First-principles data

Crystal & Symmetry & Case & Method & Remark & Result \\
\hline
substrate-free brookite-type TiO2 film ((010) orientation, 4 cation layers) & - & orientation given in the axes of a 9.2 × 5.4 × 5.1 Å cell, both faces clean & r²SCAN+rVV10 & not checked against measurements & average surface M–O_2c bond length 1.83 Å; average Bader charge of surface O_2c -1.08 e; average surface M–O_3c bond length 1.95 Å; average Bader charge of surface O_3c -1.17 e \\
gaseous Ti(NMe2)2(OH)2⁺ & - & doublet, cation of: bis(dimethylamido)dihydroxotitanium & ωB97X-D3(BJ) & - & maximum Hirshfeld spin population on a single dimethylamido ligand 0.79; integrated spin density per hydroxyl ligand (Hirshfeld partitioning) 0.01 \\
amorphous In-Ga-Zn oxide (In:Ga:Zn = 1:4:1) & - & O atom (bonded to 3 Ga; 2.69 Å from the defect) at an O vacancy (charge 0; the missing O was bonded to 3 Ga; nearest metals Ga at 1.4 Å, Ga at 1.6 Å, Ga at 2.1 Å, Ga at 2.8 Å and Ga at 3.4 Å) & r2SCAN & such values missed their lab check; a learned potential made the glass & oxygen-17 quadrupolar coupling C_Q 6.58 MHz; quadrupolar asymmetry parameter ηQ 0.36 \\
bare Cu(111) & - & ordered monolayer of the alkyne C20H38 (R-C≡CH → RCC* + ½ H2, R = octadecyl), 3.64 molecules per nm², 1 per cell & rev-vdW-DF2 & this kind of calculation missed its lab check; such changes were mostly too negative & WF shift vs. uncoated substrate -1.78 eV \\
reaction Al(C2H5)(dmap)* → Al(C2H5)* + dmap* on Al-terminated θ-CuAl2(001) & - & dmap: 1-dimethylamino-2-propoxide & harmonic transition-state theory on rev-vdW-DF2 & this method missed its lab check on barriers; DFT didn't follow the whole path & log10 of the forward rate constant in s⁻¹ at 200 °C 2.4; log10 of the forward rate constant in s⁻¹ at 300 °C 4.2; log10 of the forward rate constant in s⁻¹ at 400 °C 5.5; log10 of the reverse rate constant in s⁻¹ at 300 °C, per site at unit coverages 5.3 \\
4H-SiC(11-20) surface covered with nitrided SiO2 & - & mean line of the regular C atoms inside the 4H-SiC in a stack & HSE06 ΔSCF & one small model of the interface & C 1s XPS peak position in binding energy (4H-SiC VBM at zero, calibrated to one measured peak) 281.51 eV \\
the gas-phase dissociative electron attachment e⁻ + MeSO3H → CH2SO2OH⁻ + H & - & parent molecule: methanesulfonic acid & B2GP-PLYP-D3(BJ)//ωB97X-D3(BJ) & not checked against measurements & 0 K thermochemical limit for the reaction 2.06 eV \\
GaSb & F-43m & 60° perfect dislocation, Burgers vector 1/2⟨110⟩, line along ⟨110⟩, glide plane (111), core structure: glide set, with a 5/7 ring and a single period, dipole array with cores 21 Å apart & r2SCAN & not checked against measurements & E_core (rc = b, mean of Ga and Sb cores) 0.204 eV/Å; E/L (core + elastic), Ga/Sb core average 0.763 eV/Å; prelogarithmic energy factor 0.396 eV/Å; volume change per unit dislocation length, Ga/Sb core average 1.6 Å³/Å \\
0.50 ML O/W(110) in the (2×1) phase (3-fold hollow sites) & - & reaction BuSH → SBu* + H* (by S-H scission, on the surface's metal atoms; BuSH = butanethiol), 1.13 nm² periodic slab model & rev-vdW-DF2//r²SCAN+rVV10 & not checked against measurements & reaction energy to the adsorbed products relative to the separated reactants (annealed surface) -2.39 eV \\
c-Si & - & Zn–As complex (Zn_Si–As_Si), most stable configuration of each charge state & HSE06 & the spin is unsure; a charge isn't stable at this strain & Ev-referenced +1/0 charge-state transition energy at -2% biaxial strain in the (001) plane, most favourable orientation -0.131 eV; Ev-referenced +1/0 charge-state transition energy at +2% biaxial strain in the (001) plane, most favourable orientation -0.170 eV; Fermi level above EV at which the stable charge state changes between +1 and 0, for the lowest-energy defect orientation at -1% strain under uniaxial stress along [110] -0.084 eV; Fermi level above EV at which the stable charge state changes between +1 and 0, for the lowest-energy defect orientation at +1% strain under uniaxial stress along [110] -0.014 eV \\
AlZr & Cmcm & randomly distributed Zr_Al substitutional defects, defect-to-lattice-site ratio 6.2:100, corresponding to 12% of the aluminum positions & r²SCAN on PBEsol geometries & - & approximate relative contribution of zirconium to the PDOS at EF 95 %; approximate relative contribution of aluminum to the PDOS at EF 5 % \\
indium zinc oxide (amorphous, 1 In per 5 Zn) & - & In atom (neighbours O at 2.07, 2.08, 2.10 and 2.26 Å; nearest metal Zn at 2.98 Å; 2.16 Å from the defect) at an O vacancy (charge +1; the missing O was bonded to 3 In; nearest metals In at 1.9 Å, In at 2.2 Å, In at 2.9 Å, Zn at 3.1 Å and Zn at 3.2 Å) & LAK on r²SCAN geometries & not checked against measurements; a learned potential made the glass; it may ionize in a larger cell; the isotropic part lacks core polarization; this form is never the stable one in HSE06 & isotropic part of the ¹¹⁵In hyperfine tensor 999 MHz; principal ¹¹⁵In hyperfine coupling constant of least magnitude 947 MHz; middle eigenvalue of the In-115 hyperfine matrix (ordered by magnitude) 952 MHz; A_max(¹¹⁵In) (hyperfine principal value of largest magnitude) 1098 MHz \\
indium gallium oxide (amorphous, 2 In per 1 Ga) & - & In atom (with a share of the trapped electrons; neighbours O at 2.17, 2.19, 2.22 and 2.29 Å; nearest metal In at 2.97 Å; 3.59 Å from the defect) at interstitial H (charge -1; as a hydroxyl; nearest metals In at 2.4 Å, In at 2.6 Å, In at 2.7 Å, In at 2.8 Å and Ga at 3.1 Å) & LAK on r²SCAN geometries & such values missed their lab check, which had only other elements; a learned potential made the glass; metals trap two of the electrons, and in HSE06 such forms are almost never as stable as charge +1; the sign means little, as η is near 1 & QCC C_Q for In-115 105 MHz; quadrupolar asymmetry parameter ηQ 0.87 \\
aqueous Si-N bond scission in Si(NH2)3-NHSiH3 (a cluster representing silicon nitride) by HF in the presence of H3O⁺ & - & 3 additional explicit water molecules, 1 M preassociated etchant, associative pathway & r²SCAN-D4/SMD//B3LYP-D4 & this method missed its lab check; probably overstates the barrier, as another protonated group would leave first; another path, with a much lower barrier, may be taken instead; ωB97M-V's Si-N barriers are far below those from measured etch rates & effective activation Gibbs energy at 25 °C (maximum rise above the lowest preceding minimum, reactants included) 56.5 kJ mol⁻¹; log10 of the pseudo-first-order Eyring rate constant per bond in s⁻¹ at 25 °C and 1 mol/L preassociated etchant 2.9 \\
the gas-phase ion-pair formation e⁻ + SnMe3(acac) → SnMe3⁺ + acac⁻ + e⁻ & - & acac: acetylacetonato & B2GP-PLYP-D3(BJ)//ωB97X-D3(BJ) & not checked against measurements & 0 K thermochemical limit for the reaction 6.87 eV \\
LaF3(0001) & - & ligand transfer F* + SiCl4 → Cl* + SiFCl3, which hands Cl to a top La atom (originally bonded to 9 F; already with 2 Cl in place of as many F), 1.33 nm² cell & transition-state theory on rev-vdW-DF2//r²SCAN+rVV10 & r2SCAN+rVV10 missed its lab check on barriers; a higher saddle may lie on the way; other bonds change too & log10 of the rate per empty site in s⁻¹ for gas-phase reactant at 1 Torr crossing the barrier at 150 °C -2.3; log10 of the rate per empty site in s⁻¹ for gas-phase reactant at 1 Torr crossing the barrier at 250 °C -1.7; log10 of the rate per empty site in s⁻¹ for gas-phase reactant at 1 Torr crossing the barrier at 350 °C -1.2; log10 of the rate coefficient in s⁻¹ for crossing the activation barrier from the adsorbed state, 150 °C 3.5; log10 of the rate coefficient in s⁻¹ for crossing the activation barrier from the adsorbed state, 250 °C 5.1; log10 of the rate coefficient in s⁻¹ for crossing the activation barrier from the adsorbed state, 350 °C 6.2 \\
gas-phase dissociation CHF2CN⁻ (much stretched) → CHFCN⁻ + F & - & parent molecule: difluoroacetonitrile & ωB97M-V//ωB97X-D3(BJ) & not checked against measurements; the ion is at best metastable; a dipole-bound anion wouldn't show in this basis & energy change on dissociation at 0 K 2.79 eV \\
CHNH* → CNH* + H* on N/Ti-terminated TiN(100) & - & - & RPBE//rev-vdW-DF2 & - & Ea from the adsorbed reactant 1.62 eV \\
β-ZrF4(100) & - & reaction Zr* + F* + CH3OH(g) → Zr(OCH3)* + HF(g) at a top Zr atom (originally bonded to 6 F), 1.54 nm² cell & r²SCAN+rVV10 & not checked against measurements & reaction energy of ligand uptake -0.05 eV \\
amorphous InGaZnO4 (cooled at 3 K/ps) & - & O atom (bonded to 2 In, 1 Ga and 1 Zn; 3.86 Å from the defect) (the higher in shift of 2 such) at interstitial H (charge +1; as a hydroxyl; nearest metals Ga at 2.3 Å, Ga at 2.4 Å, In at 2.6 Å, Ga at 3.0 Å and Ga at 3.0 Å) & r2SCAN & not checked against measurements; a learned potential made the glass; without the cell's charged background, about 0.2 eV higher per unit of positive charge; with the core hole its sign may differ & initial-state oxygen 1s core-electron binding energy minus its mean value in the film without defects 0.64 eV; ΔEB(O 1s, initial state) with respect to the same site in the defect-free cell 0.07 eV \\
dissociation of adsorbed CH3C(O)2CHC(CH3)O into adsorbed CH3C(O)2CHC(CH2)O and H on Rh(211) & - & - & harmonic transition-state theory on RPBE//rev-vdW-DF2 & - & log10 of the forward rate constant in s⁻¹ at 200 °C 8.1; log10 of the forward rate constant in s⁻¹ at 300 °C 8.9; log10 of the forward rate constant in s⁻¹ at 400 °C 9.4; log10 of the reverse rate constant in s⁻¹ at 300 °C, per site at unit coverages 6.1 \\
antipolar orthorhombic (Pbca) HfO2 with Ce on 12.5% of the cation sites & - & stress-free, one quasi-random Hf28Ce4O64 cell & PBEsol & not checked against measurements & computed band gap (counting any defect levels) 2.1 eV \\
NO adsorbed on Ru(0001) precovered with 1.9 (EtCp) per nm² & - & 1.59 nm² cell & rev-vdW-DF2 & - & d(N_ads–Ru_surf), shortest 2.02 Å; N-O bond length of the adsorbed species 1.25 Å \\
dissociative electron attachment to gas-phase Si(NH2) giving Si⁻ + NH2 & - & - & PBE0-D3(BJ)//ωB97X-D3(BJ) & not checked against measurements & 0 K thermochemical limit for the reaction 2.90 eV \\
V_O–NH complex near the a-SiO2/a-InGaZnO4 interface (model 2) & - & 1.7 Å from interface 1 on the amorphous SiO2 side & HSE06 & one site in one model; a metastable level; this method missed its lab check & Et − Ev (+2/+1), a-InGaZnO4 1.04 eV; Et − Ev (+1/0), a-InGaZnO4 0.40 eV \\
[Ru(C2H2O2S)(H2O)4]⁺(aq) & - & octahedral, doublet, ligand bound by 1 carboxyl O and 1 thiol S; ligand, in any protonation state: thioglycolate & ωB97M-V/SMD//B3LYP-D4 with no outer waters & - & Ru partial atomic charge (IAO) 1.09 e; intrinsic atomic orbital charge on the thioglycolate ligand -0.85 e; ⟨q_IAO⟩ of the H₂O ligands 0.19 e; IAO charge on the most positive H 0.446 e; integrated spin density on Ru 0.74 \\
rock salt Al0.75Sc0.25N with Ca on 6.25% of the cation sites and compensating vacancies on 2.08% of the N sites & - & stress-free, one quasi-random Al33Sc12Ca3N47 cell & r²SCAN+rVV10 & this method missed its lab check & relative energy (wurtzite phase = 0) 145.1 meV per formula unit \\
gas-phase dissociation SiMe2(NMe2)2 → SiMe(NMe2)2 + CH3 & - & - & r²SCAN-D4//ωB97X-D3(BJ) & not checked against measurements & bond dissociation energy at 0 K 3.57 eV \\
[Ga(CH3N5)2(OH)2(H2O)2]⁺(aq) & - & octahedral, singlet, ligand bound by 2 ring N, protonated at ring N ×2; ligand, in any protonation state: 5-aminotetrazolate & ωB97M-V/SMD//B3LYP-D4 with no outer waters & - & highest occupied MO energy -9.536 eV; LUMO level (possibly a diffuse orbital) 0.557 eV; ΔE_solv (continuum model) -308.0 kJ mol⁻¹; dipole moment (origin at the center of mass) 3.18 D \\
gaseous V(NEtMe) & - & name: (ethylmethylamido)vanadium & B2GP-PLYP-D3(BJ)//ωB97X-D3(BJ) & not checked against measurements & vertical ionization energy 6.01 eV; adiabatic ionization energy (rearranged cation) 5.74 eV; E(neutral) − E(anion) with both at the neutral equilibrium geometry 0.45 eV; AEA 0.57 eV; VDE (anion) 0.61 eV \\
clean Ge(001)-2x1 & - & reaction SiH3CH3(g) → SiH2CH3* + H* (dissociative adsorption) at neighbouring atoms of two dimers in one row (bare Ge and bare Ge), 2.56 nm² simulation cell & RPBE//r²SCAN+rVV10 & not checked against measurements & E_ads before reaction (negative = bound) 0.09 eV; energy change on going from the separated reactants to the product -0.58 eV \\
second transition state in the aqueous cleavage of the Si-Si bond of SiH(SiH3)F-SiH3 (a cluster model of silicon) by OH⁻ & - & 3 further explicit waters, etchant at 1 mol/L, associative path; at this point: Si-Si breaks & B3LYP-D4/C-PCM & - & Si–Si distance to the leaving group 3.052 Å; imag. freq. (abs. value) 85 cm-1 \\